formula  symmetry  theory  colour CIELAB (L*)  colour CIELAB (a*)  colour CIELAB (b*)  colour CIELAB (C*)
ScZrGe4  Amm2  DFT-r2SCAN  79  2  2  3